Within DFT (PBE), Hg2ZnCdTe4 (I-42m, No. 121) is found to have a bulk modulus of 36 GPa. Within PBE+D3(BJ), In2TeSe (R3m, No. 160) is found to have a bulk modulus of 25 GPa. LuZrPt4 (C2/m) was studied in SevenNet-l3i5 (machine-learned potential), where its bulk modulus equals 168 GPa. Within DFT (PBE), Li4BaSe2I2 (P4/mmm) is found to have a bulk modulus of 22 GPa. Within PET-OMAD-S (machine-learned potential), Ta2WMo2 (Fmmm, No. 69) is found to have a bulk modulus of 229 GPa. Within PET-OMAD-S+D3(BJ) (machine-learned potential), Bi3SbSe2Te4 (Cm) is found to have a bulk modulus of 44 GPa. PtNiSi (F-43m, No. 216) was studied in PET-OMat-S (machine-learned potential), where its bulk modulus equals 183 GPa. Mg2SiGeP4 (I-4, No. 82) was studied in DFT (PBEsol), where its bulk modulus equals 72 GPa. ZnCdSn2O6 (R3, No. 146) was studied in SevenNet-0 (machine-learned potential), where its bulk modulus equals 132 GPa. Within MACE-MPA-0 (machine-learned potential), SnGe2Si11C2 (Cm) is found to have a bulk modulus of 68 GPa. Hf3Zr3SiC2N3 (Cm) was studied in PET-OMAD-S (machine-learned potential), where its bulk modulus equals 202 GPa. Within MACE-MPA-0+D3(BJ) (machine-learned potential), In5GaAs5P (Pm, No. 6) is found to have a bulk modulus of 61 GPa. InGaScAl3N6 (Cm, No. 8) was studied in PET-OMat-S (machine-learned potential), where its bulk modulus equals 161 GPa. SnGeI4 (P2/m) was studied in DFT-LDA, where its bulk modulus equals 18 GPa. tiemannite (HgSe) was studied in PET-MAD-S 1.6 (machine-learned potential), where its bulk modulus equals 46 GPa. In the lab, it shows a bulk modulus of 48.3 GPa. In2GaAsSb2 (Imm2, No. 44) was studied in MACE-MPA-0 (machine-learned potential), where its bulk modulus equals 44 GPa.